IrB3 [#187], neutral Ir vacancy, 72-atom supercell by vdW-DF-cx → electronic density of states near the Fermi level (within about 0.4 eV) 0.385 states/eV per atom
In2NiPd [#225] by N12 → electronic density of states near the Fermi level (within about 0.4 eV) 0.427 states/eV per atom
RbLiGeF6 [P312], (11-20) surface, 7.8 Å film by LDA → E_vac − E_VBM 6.96 eV
Al3As2Sb [#186], (10-10) slab, d_slab = 10.7 Å by MACE-MPA-0+D3(BJ) (machine-learned potential) → surface energy σ 0.72 J/m2
Au3Pd3V2 [#69] by SevenNet-0 (machine-learned potential) → θ_D^el 238.3 K
Ga2Cu4ZrSc [#187], (11-20) slab, d_slab = 4.2 Å by PET-MAD-S 1.6 (machine-learned potential) → surface energy σ 1.64 J/m2
Ir3Ca5O12 [#189], substitutional In impurity at the Ir site, substituted fraction x = 1/6 by vdW-DF-cx (remark: doubtful: it includes the strain energy of another functional's geometry) → substitutional energy -0.66 eV
Bi2CaLi2Na2 [#166], (11-20) slab, d_slab = 7.4 Å by r2SCAN → CBM depth below vacuum 3.06 eV